## YAuSn in P63mc, no. 186
PBEsol+SOC results
plasma energy ħω_p along a: 1.9 eV
c-axis plasma frequency: 1.2 eV

## chromium gallium carbide (Cr2GaC) in P63/mmc, no. 194
r2SCAN results
rms vibrational amplitude of chromium along a single axis at T = 298 K: 0.061 Å
rms vibrational amplitude of gallium along a single axis at T = 298 K: 0.084 Å
rms vibrational amplitude of carbon along a single axis at T = 298 K: 0.066 Å

## Ba2BiInO6 in Fm-3m
HSE06+SOC results
σ/τ at zero doping and T = 600 K: 0.0019 ×10¹⁸ per Ω m s
σ/τ at zero doping and T = 900 K: 0.065 ×10¹⁸ per Ω m s

## Ba3Sc2O5F2 in I4/mmm, no. 139
r2SCAN results
heat of formation: -3.66 eV per atom